First-principles data

non-crystalline Ta2O5 with 4.7 surface OH groups per square nanometer, reaction O-H* + MoO2Cl2 → O-MoO2Cl* + HCl at a full inhibitor layer of aniline (bound by aniline + OH* → C6H6N* + H2O; 3.9 per nm²), less one molecule per cell,, 1.27 nm² cell; optB88-vdW//r2SCAN+rVV10 (remark: not checked against measurements; one patch of a glass that a learned potential made; the slab has a lower form); E_TS − E(separated reactants) -0.05 eV; E_TS − E_IS, with the adsorbed state as initial state (IS) 0.65 eV; ΔE_TS, inhibited minus uninhibited surface, each at its best site 1.20 eV; ΔE, separated reactants → adsorbed products -0.60 eV; reaction energy to the fully separated products, referenced to the separated reactants -0.32 eV